AcAgTeO6 in P312, trigonal by LAK → density of electronic states g(E) within roughly 0.2 eV on either side of the Fermi level 0.914 states/eV per atom
Sn4C3O in R-3m by DFT (LDA) → density of electronic states g(E) within roughly 0.2 eV on either side of the Fermi level 0.227 states/eV per atom